{"formula": "NiCo3", "sg": "P4/nmm", "xc": "PBEsol+DMFT", "largest local d moment surviving at long times in the paramagnet [Bohr magnetons]": 0.821, "largest unscreened (instantaneous) d-shell local moment [Bohr magnetons]": 1.623, "effective mass enhancement": 2.152}
{"formula": "MnFe2PdNi2", "sg": "Pmmm", "xc": "PBEsol+DMFT", "largest local d moment surviving at long times in the paramagnet [Bohr magnetons]": 3.133, "largest unscreened (instantaneous) d-shell local moment [Bohr magnetons]": 3.401}
{"formula": "MoCo5Al2", "sg": "R-3m", "xc": "PBEsol+DMFT", "largest local d moment surviving at long times in the paramagnet [Bohr magnetons]": 1.606, "largest unscreened (instantaneous) d-shell local moment [Bohr magnetons]": 1.865, "effective mass enhancement": 3.140}
{"formula": "TiMo3", "sg": "Immm", "xc": "PBEsol+DMFT", "largest local d moment surviving at long times in the paramagnet [Bohr magnetons]": 0.093, "largest unscreened (instantaneous) d-shell local moment [Bohr magnetons]": 1.755, "effective mass enhancement": 1.109}
{"formula": "Mn2CuAu3", "sg": "Cmmm", "case": "under +2.4% shear between [001] and [100]", "xc": "PBEsol+DMFT", "largest local d moment surviving at long times in the paramagnet [Bohr magnetons]": 3.782, "largest unscreened (instantaneous) d-shell local moment [Bohr magnetons]": 3.876}
{"formula": "CrCo2Ge", "sg": "P4/mmm", "xc": "PBEsol+DMFT", "largest local d moment surviving at long times in the paramagnet [Bohr magnetons]": 2.906, "largest unscreened (instantaneous) d-shell local moment [Bohr magnetons]": 3.288}
{"formula": "CoNi5Cu4", "sg": "P4/mmm", "xc": "PBEsol+DMFT", "largest local d moment surviving at long times in the paramagnet [Bohr magnetons]": 1.049, "largest unscreened (instantaneous) d-shell local moment [Bohr magnetons]": 1.661, "effective mass enhancement": 2.248}
{"formula": "Fe4CoIn2", "sg": "R-3m", "case": "+0.75% uniaxial strain parallel to [0001]", "xc": "PBEsol+DMFT", "largest local d moment surviving at long times in the paramagnet [Bohr magnetons]": 2.163, "largest unscreened (instantaneous) d-shell local moment [Bohr magnetons]": 2.520}
{"formula": "VIn2AlO6", "sg": "R3", "xc": "PBEsol+DMFT", "largest local d moment surviving at long times in the paramagnet [Bohr magnetons]": 1.960, "largest unscreened (instantaneous) d-shell local moment [Bohr magnetons]": 2.143}
{"formula": "RbRhS2", "sg": "R3m", "xc": "PBEsol+DMFT", "largest local d moment surviving at long times in the paramagnet [Bohr magnetons]": 0.034, "largest unscreened (instantaneous) d-shell local moment [Bohr magnetons]": 1.161}
{"formula": "Mn3Al5", "sg": "Cmmm", "case": "-1.5% (001) biaxial strain", "xc": "PBEsol+DMFT", "largest local d moment surviving at long times in the paramagnet [Bohr magnetons]": 2.221, "largest unscreened (instantaneous) d-shell local moment [Bohr magnetons]": 2.726}
{"formula": "Tl2VSCl5", "sg": "I4mm", "xc": "PBEsol+DMFT", "largest local d moment surviving at long times in the paramagnet [Bohr magnetons]": 0.000, "largest unscreened (instantaneous) d-shell local moment [Bohr magnetons]": 1.625}
{"formula": "Sc2Co3Ir3B4", "sg": "P6/mmm", "xc": "PBEsol+DMFT", "largest local d moment surviving at long times in the paramagnet [Bohr magnetons]": 0.272, "largest unscreened (instantaneous) d-shell local moment [Bohr magnetons]": 1.427, "effective mass enhancement": 1.314}
{"formula": "Rh2Co3", "sg": "I4/mmm", "case": "at 4 GPa", "xc": "PBEsol+DMFT", "largest local d moment surviving at long times in the paramagnet [Bohr magnetons]": 0.892, "largest unscreened (instantaneous) d-shell local moment [Bohr magnetons]": 1.654, "effective mass enhancement": 2.177}
{"formula": "La2Ni2Ag", "sg": "Cmmm", "xc": "PBEsol+DMFT", "largest local d moment surviving at long times in the paramagnet [Bohr magnetons]": 0.061, "largest unscreened (instantaneous) d-shell local moment [Bohr magnetons]": 0.997, "effective mass enhancement": 1.139}
{"formula": "CrRu2MoN4", "sg": "P-3m1", "xc": "PBEsol+DMFT", "largest local d moment surviving at long times in the paramagnet [Bohr magnetons]": 0.583, "largest unscreened (instantaneous) d-shell local moment [Bohr magnetons]": 2.030, "effective mass enhancement": 1.357}